Calculated properties

According to r2SCAN, InSc₂N₃ (space group C2/c) (remark: without LO-TO splitting) has a highest zone-center phonon frequency of 617 cm⁻¹. According to AM05, Nb₄CN (space group C2/m) has a theoretical band gap of 0.00 eV. At the MS1 level, Sn3Te2Se (space group P-3m1) shows a formation energy of -0.28 eV per atom. According to r2SCAN, Al₂BaO₄ (space group C2) (remark: doubtful; without LO-TO splitting) has a highest zone-center phonon frequency of 971 cm⁻¹. According to r2SCAN, OsNb₁₁ (space group Immm) (at 3 GPa) has a lattice constant a of 4.615 Å, a lattice constant b of 6.531 Å, a lattice constant c of 13.77 Å, a density of 9.701 g/cm³, a mean distance to the nearest neighbour of 2.789 Å and a shortest distance from Os to its first shell of neighbours of 2.771 Å. At the r2SCAN+rVV10 level, Tl₂MgCaI₆ (space group Pm) shows a theoretical band gap of 3.13 eV. According to HSE06, PbMnSeTe (space group Pmn2₁) (remark: not the ground state) has a largest spin moment on one atom of 4.513 μB. According to HSE06, ScAcLi₄Na₂P₄ (space group C2/m) has a theoretical band gap of 1.16 eV. According to r2SCAN, Heusler TiCo2Al (space group Fm-3m) (-1% uniaxial strain along [110]) has a volume of 12.1 Å³ per atom. According to PBEsol, La3YO8 (space group Cm) has an elastic Debye temperature of 407.9 K. At the PBEsol level, WMnBaO₆ (space group P312) (+2% uniaxial strain along [11-20]) shows a theoretical band gap of 1.52 eV. At the HSE06 level, SrAu2 (space group Fd-3m) (remark: doubtful: it includes the strain energy of another functional's geometry) shows a formation energy of -0.53 eV per atom. At the r2SCAN level, SrBa₂Cl₆ (space group P6̄2m) (remark: without LO-TO splitting) shows a highest zone-center phonon frequency of 229 cm⁻¹. At the HSE06 level, Rb₃Br₂Cl (space group Cmcm) (on the lattice of Cs3Br2Cl) shows a theoretical band gap of 5.15 eV. At the PBEsol level, In₃Ir₂Ta₃ (space group P6̄2m) shows a formation energy of -0.21 eV per atom. According to PET-OMat-S (machine-learned potential), RuMnSrP₂ (space group I4̄m2) (remark: not the ground state) has a lowest optical phonon at the zone centre (negative if imaginary) of 99.80 cm⁻¹.